rVV10 gives monoclinic Sn2H2Cl4 [P2_1/c, No. 14] a hole mass (harmonic mean over directions) of 1.812 m_e.